Simulation summary

Calculations on the tungsten cobalt silicide WCoSi (P4122, No. 91) with r²SCAN yield a crystallographic density Dx of 12.41 g/cm3, an energy relative to competing phases of 29 meV per atom, a cohesive energy of 6.11 eV per atom and a density of states at the Fermi level of 0.58 per eV per atom.
Calculations on the rubidium chromium chloride RbCr2Cl6 (I-4, No. 82) with r2SCAN+U yield a crystallographic density Dx of 2.99 g/cm3 and an energy relative to competing phases of 111 meV per atom.
With r2SCAN+U, we obtain for the silver iron oxide AgFe3O6 (P-31m, No. 162) a crystallographic density Dx of 5.07 g/cm3, an energy relative to competing phases of 208 meV per atom and a density of states at the Fermi level of 0.24 per eV per atom.
With PBE, we obtain for Cu4Be3B3S10 (C2, No. 5) a crystallographic density Dx of 3.57 g/cm3, an energy relative to competing phases of 22 meV per atom, a cohesive energy of 4.26 eV per atom and a density of states at the Fermi level of 0.48 per eV per atom.
Calculations on Na2Mn3Cl8 (R-3m) with r²SCAN yield a crystallographic density Dx of 2.63 g/cm3, an energy relative to competing phases of 0 meV per atom and a cohesive energy of 3.48 eV per atom.
With PBE, we obtain for the Ce-Mg-Co compound CeMgCo4 (F-43m, No. 216) a crystallographic density Dx of 7.64 g/cm3, an energy relative to competing phases of 7 meV per atom, a cohesive energy of 4.45 eV per atom and a density of states at the Fermi level of 1.46 per eV per atom.
Calculations on Fe2CoPt (P4/mmm) with r²SCAN yield a crystallographic density Dx of 11.76 g/cm3, an energy relative to competing phases of 76 meV per atom, a cohesive energy of 5.14 eV per atom and a density of states at the Fermi level of 0.68 per eV per atom.
With r2SCAN+U, we obtain for potassium ferrite (KFeO2) (C2, No. 5) a crystallographic density Dx of 2.95 g/cm3 and an energy relative to competing phases of 147 meV per atom.
Calculations on SrSO4 (F-43m) with r²SCAN yield a crystallographic density Dx of 3.36 g/cm3, an energy relative to competing phases of 254 meV per atom and a cohesive energy of 4.86 eV per atom. Experimentally, SrSO4 (α, rhombic, Pnma) has a density of 3.96 g/cm³ (293 K).
Calculations on the Y-Zn compound YZn2 (Imma, No. 74) with r²SCAN yield a crystallographic density Dx of 6.17 g/cm3, an energy relative to competing phases of -52 meV per atom, a cohesive energy of 2.81 eV per atom and a density of states at the Fermi level of 0.53 per eV per atom.
Calculations on praseodymium sesquioxide (Pr2O3) (C2/c, No. 15) with r²SCAN yield a crystallographic density Dx of 6.58 g/cm3. When Pr2O3 (phase not stated) is measured, the density is 7.07 g/cm³ (293 K).
Calculations on spinel Lu2MnS4 with r²SCAN yield a crystallographic density Dx of 5.47 g/cm3, an energy relative to competing phases of -6 meV per atom and a cohesive energy of 5.37 eV per atom. Measurements on it find a density of 5.44 g/cm³ (spinel).
Calculations on the rubidium potassium oxide RbKO (P4/nmm, No. 129) with r2SCAN+rVV10 yield a crystallographic density Dx of 3.61 g/cm3, an energy relative to competing phases of 20 meV per atom and a cohesive energy of 2.69 eV per atom.
Calculations on the scandium iron silicide ScFe2Si2 (Pbcm, No. 57) with r²SCAN yield a crystallographic density Dx of 5.37 g/cm3 and a cohesive energy of 5.11 eV per atom.
Calculations on AuAsTe (P212121) with r2SCAN+D4 yield a crystallographic density Dx of 8.41 g/cm3.
With r²SCAN, we obtain for (H3O)Cl3·H2O (Cm, No. 8) a crystallographic density Dx of 1.64 g/cm3, an energy relative to competing phases of 54 meV per atom and a cohesive energy of 2.88 eV per atom.
With r2SCAN+rVV10, we obtain for platinum(IV) sulfide (PtS2) (Fd-3m, No. 227) a crystallographic density Dx of 7.04 g/cm3, an energy relative to competing phases of 12 meV per atom and a cohesive energy of 4.52 eV per atom. In experiments on PtS2 (P-3m1), the density is 7.66 g/cm³ (298 K) and the cohesive energy is 4.25 eV per atom (heats of formation).
Calculations on the strontium manganese titanium oxide Sr2MnTiO6 (Fm-3m, No. 225) with r²SCAN yield a crystallographic density Dx of 5.46 g/cm3, an energy relative to competing phases of -7 meV per atom and a cohesive energy of 5.90 eV per atom.
Calculations on GdLuO3 (Pnma) with r²SCAN yield a crystallographic density Dx of 9.96 g/cm3, an energy relative to competing phases of 81 meV per atom and a cohesive energy of 7.08 eV per atom.
Calculations on monoclinic molybdenum dioxide with r²SCAN yield a crystallographic density Dx of 6.47 g/cm3, a cohesive energy of 5.88 eV per atom and a density of states at the Fermi level of 0.16 per eV per atom. When MoO2 (P21/c) is measured, the density is 6.47 g/cm³ (distorted rutile) and the cohesive energy is 6.03 eV per atom (atomization enthalpy at 298 K, from measured heats, thermochemical cycle).
With r²SCAN, we obtain for calcium superoxide (Ca(O2)2) (P42/n, No. 86) a crystallographic density Dx of 2.55 g/cm3 and a cohesive energy of 3.85 eV per atom.
Calculations on the thallium tungsten oxide Tl4WO5 (I-4, No. 82) with r²SCAN yield a crystallographic density Dx of 7.28 g/cm3 and a cohesive energy of 4.40 eV per atom.
Calculations on TeSeO4 (Ima2) with r²SCAN yield a crystallographic density Dx of 4.76 g/cm3, an energy relative to competing phases of -11 meV per atom and a cohesive energy of 3.59 eV per atom. Experiment gives TeSeO4 (Cc) a density of 4.927 g/cm³ (X-ray diffraction).
With r²SCAN, we obtain for Sm3PbN (Pm-3m) a crystallographic density Dx of 9.25 g/cm3, an energy relative to competing phases of -2 meV per atom and a density of states at the Fermi level of 0.58 per eV per atom.